Compound & System & Functional & Remark & C_Q(²H) [MHz] & EFG tensor asymmetry \\
\hline
a-In-Ga-O (cation ratio In:Ga = 1:5) & H atom (neighbours Ga at 1.89 Å (which has 5 O), In at 1.94 Å (6 O); nearest O at 2.46 and 2.59 Å) at interstitial H (charge -1; as H on metal; nearest metals Ga at 1.9 Å, In at 1.9 Å, Ga at 3.0 Å, Ga at 3.2 Å and Ga at 3.5 Å) & HSE06 on r²SCAN geometries & such values missed their lab check, which had only other elements; a learned potential made the glass; usually not the lowest form at this charge & 0.040 & 0.41 \\